Calculated properties

crystal, case, theory, remark, isotropic ¹¹⁵In hyperfine coupling [MHz], principal ¹¹⁵In hyperfine value (smallest in size) [MHz], principal ¹¹⁵In hyperfine value (middle in size) [MHz], principal ¹¹⁵In hyperfine value (largest in size) [MHz]
"amorphous mixed oxide of indium, gallium and zinc in the atomic proportions 10:1:1", "In atom (neighbours O at 2.06, 2.10, 2.12, 2.15, 2.21 and 2.55 Å; nearest metal Zn at 2.92 Å; 7.58 Å from the defect) at an O vacancy holding one H (charge 0; as H on metal; the missing O was bonded to 3 In and 1 Ga; nearest metals Ga at 1.8 Å, In at 2.3 Å, In at 2.5 Å, In at 2.8 Å and In at 3.5 Å)", HSE06 on r2SCAN geometries, not checked against measurements; a learned potential made the glass; it may ionize in a larger cell; this method's Ga and In couplings were 30 to 70% too small in two measured radicals; the isotropic part lacks core polarization; this form is never the stable one in HSE06, 40.9, 40.2, 40.3, 42.2
non-crystalline In₂O₃, "In atom (neighbours O at 2.09, 2.11, 2.21, 2.23, 2.30 and 2.42 Å; nearest metal In at 3.06 Å; 4.39 Å from the defect) at an O vacancy holding one H (charge 0; as H on metal; the missing O was bonded to 4 In; nearest metals In at 2.4 Å, In at 2.5 Å, In at 2.5 Å, In at 2.5 Å and In at 2.6 Å)", r2SCAN meta-GGA, not checked against measurements; a learned potential made the glass; it may ionize in a larger cell; this method's Ga and In couplings were 30 to 70% too small in two measured radicals; the isotropic part lacks core polarization; this form is never the stable one in HSE06, 91.9, 89.3, 89.4, 96.8
"amorphous mixed oxide of indium, gallium and zinc in the atomic proportions 5:1:3", "In atom (neighbours O at 2.11, 2.16, 2.17, 2.18, 2.29 and 2.30 Å; nearest metal Zn at 3.25 Å; 5.13 Å from the defect) at an O vacancy with one H 2.3 Å away (charge 0; as H on metal; the missing O was bonded to 3 In and 1 Zn; the metals nearest to the vacant site are In at 1.9 Å, In at 2.0 Å, In at 2.7 Å, Zn at 2.7 Å and In at 3.4 Å)", HSE06 on r2SCAN geometries, not checked against measurements; a learned potential made the glass; the structure isn't a minimum in HSE06; this method's Ga and In couplings were 30 to 70% too small in two measured radicals; the isotropic part lacks core polarization; this form is never the stable one in HSE06, 73.0, 70.2, 70.4, 78.5
InGaZnO₄ in a low-density amorphous state at 5.53 g/cm³, "In atom (neighbours O at 2.05, 2.08 and 2.11 Å; H at 2.17 Å; nearest metal Zn at 2.68 Å; 1.96 Å from the defect) with the most spin in its sphere at an O vacancy holding one H (charge 0; as H on metal; the missing O was bonded to 2 In, 1 Ga and 1 Zn; nearest metals Ga at 1.8 Å, In at 2.0 Å, In at 2.5 Å, Zn at 2.6 Å and In at 3.2 Å)", r2SCAN meta-GGA, not checked against measurements; a learned potential made the glass; this method's Ga and In couplings were 30 to 70% too small in two measured radicals; the isotropic part lacks core polarization; this form is never the stable one in HSE06, 4265, 4166, 4171, 4457
amorphous In-Ga-Zn oxide (In:Ga:Zn = 2:1:3), "In atom (neighbours O at 2.10, 2.13, 2.15, 2.17 and 2.21 Å; nearest metal In at 3.20 Å; 4.49 Å from the defect) at an O vacancy with one H 2.9 Å away (charge 0; as H on metal; the missing O was bonded to 3 In; the metals nearest to the vacant site are In at 2.1 Å, In at 2.5 Å, In at 2.6 Å, Ga at 2.7 Å and Ga at 3.1 Å)", r2SCAN meta-GGA, not checked against measurements; a learned potential made the glass; the structure isn't a minimum in HSE06; it may ionize in a larger cell; this method's Ga and In couplings were 30 to 70% too small in two measured radicals; the isotropic part lacks core polarization; this form is never the stable one in HSE06, 146, 145, 146, 147